Within r2SCAN, Sr<sub>3</sub>Zn<sub>8</sub>Ga<sub>3</sub> [C2/m] is found to have a formation energy per atom of -0.29 eV atom⁻¹.

Within HSE06, Ca<sub>2</sub>Cu<sub>3</sub>O<sub>5</sub> [Cmmm] is found to have a largest absolute integrated magnetization in any Cu atomic sphere of 0.67 μB.

Within r2SCAN, Mn<sub>2</sub>Ni<sub>3</sub>IrGa<sub>2</sub> [P-4m2] is found to have a modulus of rigidity (G) of 57.2 GPa, a modulus of elasticity of 155 GPa, a Poisson's ratio of 0.36, a crystallographic density D<sub>x</sub> of 10.2 g/cm³, a bulk modulus of 178 GPa and an elastic anisotropy index Aᵁ of 6.8.

CaBi(BF<sub>4</sub>)F<sub>6</sub> [P2<sub>1</sub>/c] was studied in r2SCAN, where its electron m* (∥ b) equals 1.7 m₀, its electron effective mass m<sub>e</sub>* at 4° from the (001) normal equals 1.7 m₀ and its conduction-band effective mass at 4° from the a axis equals 2.0 m₀.

Within r2SCAN with spin–orbit coupling, KHgF3 [Pm-3m] is found to have a r2SCAN gap with SOC of 0.96 eV.

Within r2SCAN, Y<sub>4</sub>Ni<sub>4</sub>In [C2/m] is found to have an optical absorption per unit volume of a small spherical particle in water between 400 and 700 nm of 18 μm²/μm³ and an optical absorption per unit volume of a small spherical particle in water between 700 and 1350 nm of 5.4 μm²/μm³.

La6AsS5 [C2/m] was studied in r2SCAN+rVV10, where its electronic density of states at the Fermi level N(E<sub>F</sub>) equals 0.48 per eV per atom.

CaAu<sub>2</sub>GaAl [I-4m2] was studied in r2SCAN, where its magnitude of C<sub>Q</sub>(Ga) equals 5.04 MHz, its highest ν<sub>NQR</sub>(Ga) equals 2.52 MHz, its electric field gradient V<sub>zz</sub> at Al equals -0.94 ×10²¹ V/m², its η<sub>Q</sub>(Al) equals 0.00, its magnitude of C<sub>Q</sub>(Al) equals 3.34 MHz and its highest ν<sub>NQR</sub>(Al) equals 1.00 MHz.

Within r2SCAN+rVV10, ordered Rb<sub>0.5</sub>K<sub>0.5</sub>YbP [P4mm] is found to have an electron effective mass m* of 0.74 m₀.

Within r2SCAN, K<sub>4</sub>ReO<sub>5</sub> [I4] is found to have a magnetic moment at the Re site of 0.35 μB.

braunite (Mn<sub>7</sub>SiO<sub>12</sub>) was studied in r2SCAN+U, where its DOS effective mass m<sub>d</sub>* of the conduction band equals 2.8 m₀, its effective density of states for electrons at T = 300 K equals 1.2e+20 per cm³, its splitting between the lowest CB and the next like-spin CB equals 0.00 eV, its energy distance to the bottom of the conduction band of opposite spin equals 1.83 eV, its m<sub>h</sub> equals 36 m₀ and its DOS effective mass m*<sub>DOS</sub> (holes) equals 15 m₀.

Ni2PdSb6 [P-31m] was studied in r2SCAN, where its bandwidth of hyperbolic dispersion equals 0.00 eV and its avg. Im ε<sub>inter</sub> for λ from 800 to 2500 nm equals 45.

KAgPaSe<sub>3</sub> [Cmcm] was studied in r2SCAN+rVV10, where its V/N equals 27.6 Å3/atom.

Within HSE06, Ce<sub>2</sub>H<sub>2</sub>ICl<sub>3</sub> [P3m1] is found to have a computed E<sub>g</sub> of 4.01 eV.

Within r2SCAN+rVV10, CsSmCdTe<sub>3</sub> [Cmcm] is found to have an electron m* (∥ a) of 0.25 m₀, a m<sub>e</sub>*[001] of 1.4 m₀ and an electron m* (∥ b) of 2.1 m₀.

Sr<sub>3</sub>PdAg<sub>2</sub> [Pnma] was studied in r2SCAN, where its electronic density of states at the Fermi level N(E<sub>F</sub>) equals 0.48 per eV per atom.

Within r2SCAN, K<sub>3</sub>CoH<sub>6</sub> [Pnma] is found to have an E_above_hull of 0.0 meV per atom, an E<sub>coh</sub> per atom of 2.43 eV atom⁻¹ and a crystallographic density D<sub>x</sub> of 2.02 g/cm³.

Ba<sub>2</sub>InTeS<sub>5</sub> [Cmc2<sub>1</sub>] was studied in r2SCAN+rVV10, where its V/N equals 27.1 Å3/atom.

Within r2SCAN+rVV10, K<sub>4</sub>Ba<sub>2</sub>GeP<sub>4</sub> [Cc] is found to have an E_above_hull of 0.0 meV per atom, an E<sub>coh</sub> per atom of 3.17 eV atom⁻¹ and a crystallographic density D<sub>x</sub> of 3.06 g/cm³.

NiPd<sub>14</sub>Ga [Amm2] was studied in r2SCAN, where its computed E<sub>g</sub> equals 0.00 eV.

Within r2SCAN, Mg4AgSn [C2/c] is found to have a mean Bader charge on magnesium atoms of 1.36 e, a mean Bader charge on silver atoms of -2.52 e and a mean Bader charge on tin atoms of -2.90 e.

LiEu<sub>2</sub>RuO<sub>6</sub> [P2<sub>1</sub>/c] was studied in r2SCAN, where its E_above_hull equals 0.0 meV per atom, its E<sub>coh</sub> per atom equals 5.30 eV atom⁻¹ and its crystallographic density D<sub>x</sub> equals 7.26 g/cm³.

Sr<sub>3</sub>Cu<sub>4</sub>As<sub>4</sub> [P-3m1] was studied in r2SCAN, where its single-crystal elastic constant C11 equals 128 GPa, its single-crystal elastic constant C12 equals 50.9 GPa, its single-crystal elastic constant C13 equals 35.6 GPa, its single-crystal elastic constant C33 equals 104 GPa, its single-crystal elastic constant C44 equals 24.1 GPa and its single-crystal elastic constant C14 equals -5.0 GPa.

YPtZnGe<sub>2</sub> [I-4m2] was studied in r2SCAN, where its number of 4s electrons per germanium atom in filled states equals 1.4, its occupied Ge 4s band centre relative to E<sub>F</sub> equals -9.90 eV, its number of 4p electrons per germanium atom in filled states equals 3.2 and its occupied Ge 4p band centre relative to E<sub>F</sub> equals -4.15 eV.

Within r2SCAN, LaMgCu<sub>4</sub> [F-43m] is found to have a CIELAB lightness of 80, a CIE 1976 a* coordinate of 5, a color parameter b* of 5 and a chroma (C*<sub>ab</sub>) of 7.

Within r2SCAN, AgHf2(PO4)3 [R-3c] is found to have a r2SCAN gap without SOC of 4.37 eV.

Sr2ZrO4 [Pbam] was studied in r2SCAN, where its electron effective mass m* equals 0.79 m₀.

Within r2SCAN+rVV10, Cs<sub>2</sub>NaAlBi<sub>2</sub> [Ibam] is found to have a number of 5p electrons per cesium atom in filled states of 6.0, a VBM-referenced center of mass of the occupied Cs 5p partial DOS of -9.60 eV, a number of 3p electrons per aluminum atom in filled states of 1.9, a number of 6s electrons per bismuth atom in filled states of 1.7, a VBM-referenced center of mass of the occupied Bi 6s partial DOS of -10.05 eV and a number of 6p electrons per bismuth atom in filled states of 4.2.

BaIr<sub>2</sub>Al<sub>9</sub> [P6/mmm] was studied in r2SCAN, where its avg. Im ε<sub>inter</sub> for λ from 800 to 2500 nm equals 11.

Tl<sub>3</sub>YI<sub>6</sub> [C2] was studied in r2SCAN+rVV10, where its electron effective mass m* equals 0.64 m₀.

SrAuZnGa<sub>2</sub> [I-4m2] was studied in r2SCAN, where its V/N equals 20.8 Å3/atom.

ordered Sr<sub>3</sub>Sb<sub>1.5</sub>As<sub>0.5</sub> [P2<sub>1</sub>/c] was studied in r2SCAN+rVV10, where its conduction-band effective mass at 19° from the a axis equals 0.22 m₀, its electron m* (∥ b) equals 0.23 m₀ and its electron effective mass m<sub>e</sub>* at 19° from the (001) normal equals 0.25 m₀.